Computed values

| formula | system | method | remark | result |
|---|---|---|---|---|
| aluminum adatom on the aluminum-terminated (112) face of Al₄Ca (I4/mmm) | bulk-terminated, minimum-surface-energy termination | PBEsol | the same calculation in r2SCAN missed its lab check on pure metals' adatoms | migration barrier along [-110] 0.62 eV; E_f + E_m, diffusion ∥ [-110], stoichiometric, 300 °C 1.08 eV; migration energy barrier transverse to [-110] 0.86 eV; E_f + E_m, diffusion ⊥ [-110], stoichiometric, 300 °C 1.33 eV |
| neutral Ar atom interacting with a neutral Os atom in vacuum | lowest state found, E(AB) − E(A) − E(B) | scalar-relativistic Hartree-Fock | not checked against measurements | E_int at R = 0.3 Å 7912.8 eV; E_int at R = 0.35 Å 5299.6 eV; E_int at R = 0.4 Å 3661.2 eV; E_int at R = 0.45 Å 2577.2 eV; E_int at R = 0.5 Å 1855.4 eV; E_int at R = 0.6 Å 1030.9 eV |